Calculated properties

amorphous HfO<sub>2</sub> with 6.7 OH/nm², HfCl4 adsorbed on a full inhibitor layer of butyl(dimethylamino)dimethylsilane (bound by SiMe2(nBu)(NMe2) + H* → SiC6H15* + C2H7N; 2.5 per nm²), less one molecule per cell,, slab cell with a surface area of 1.19 nm²
functional: r2SCAN+rVV10
remark: one patch of a glass that a learned potential made
minimum interatomic distance between Cl of the adsorbed molecule and H of the substrate surface: 2.41 angstrom
minimum interatomic distance between Cl of the adsorbed molecule and Hf of the substrate surface: 2.73 angstrom
minimum interatomic distance between Hf of the adsorbed molecule and O of the substrate surface: 2.09 angstrom
height of the precursor Hf atom above the topmost heavy atom of the undisturbed layer: -0.7 angstrom
net Bader charge on the adsorbed molecule: -0.06 e

bare TiN(100), Mo(CO)6 adsorbed on a full inhibitor layer of butylamine (bound by BuNH2 → C4H10N* + ½ H2; 5.6 per nm²), 1.78 nm² cell
functional: optB88-vdW//r2SCAN+rVV10
remark: not checked against measurements; its electronic state is in doubt
molecular adsorption energy (negative if bound): -0.42 eV

methylated amorphous SiO<sub>2</sub> with 2.8 Si-CH<sub>3</sub>/nm² and 1.4 OH/nm² (model of SiOCH), N2H4 adsorbed on a full inhibitor layer of acetic acid (bound by AcOH + OH* → C2H3O2* + H2O; 0.7 per nm²), slab cell with a surface area of 1.45 nm²
functional: HSE06-D3(BJ)//r2SCAN+rVV10
remark: r2SCAN+rVV10 missed its lab check on layers' densities and losses; one patch of a glass that a learned potential made; the slab may have a lower form
molecular adsorption energy (negative if bound): -0.52 eV

clean Cu(111), reaction HfCp(NMe2)3 → Hf(C5H5)(NMe2)2* + NMe2* (HfCp(NMe2)3 = (cyclopentadienyl)tris(dimethylamido)hafnium) at a full inhibitor layer of isopropanol (bound by iPrOH → C3H7O* + ½ H2; 3.4 per nm²), less one molecule per cell,, 1.48 nm² surface unit cell, gas-phase pressure of 10 Pa
functional: transition-state theory on optB88-vdW//r2SCAN+rVV10
remark: not checked against measurements; a lower path may exist; the inhibitors move aside, over an unknown barrier; with estimated vibrations
log10(k/s⁻¹) from the adsorbed state at 250 °C: -14.2

bare W(110), reaction HfCl4 → HfCl3* + Cl* at a full inhibitor layer of 1-octanethiol (bound by OctSH → C8H17S* + ½ H2; 6.1 per nm²), 1.48 nm² cell
functional: rev-vdW-DF2//r2SCAN+rVV10
remark: not checked against measurements
reaction energy before product desorption, relative to the separated reactants: 2.83 eV

clean Ru(0001), reaction [C4H7O]* + HfCp2Me2 → Me* + [C4H7O]Hf(C5H5)2Me* (HfCp2Me2 = bis(cyclopentadienyl)dimethylhafnium) at a full inhibitor layer of butanal (bound by butanal → C4H7O* + ½ H2; 3.8 per nm²), less one molecule per cell,, slab cell with a surface area of 1.57 nm²
functional: rev-vdW-DF2//r2SCAN+rVV10
remark: not checked against measurements
reaction energy before product desorption, relative to the separated reactants: -1.56 eV

a-Si<sub>3</sub>N<sub>4</sub> with an areal density of 4.3 per nm² for NH<sub>2</sub> and 4.3 per nm² for NH, reaction [C8H17O3P]H* + Ru(EtCp)2 → [C8H17O3P]Ru(EtCp)* + EtCpH (Ru(EtCp)2 = bis(ethylcyclopentadienyl)ruthenium) at a full inhibitor layer of octylphosphonic acid (bound by OctPO3H2 + NH2* → PC8H18O3* + NH3; 4.3 per nm²), 1.16 nm² surface unit cell, gas-phase pressure of 10 Pa
functional: transition-state theory on optB88-vdW//r2SCAN+rVV10
remark: not checked against measurements; from a constrained structure, not a true saddle; its edge-sharing tetrahedra may be unusually reactive; one patch of a glass that a learned potential made; the final products' energy is unknown; the slab has a lower form; with estimated vibrations
log10 of the net turnover frequency in s⁻¹ at 150 °C, neglecting competing reactions: -84.1
log10 of the net turnover frequency in s⁻¹ at 250 °C, neglecting competing reactions: -68.3
log10 of the net turnover frequency in s⁻¹ at 350 °C, neglecting competing reactions: -57.5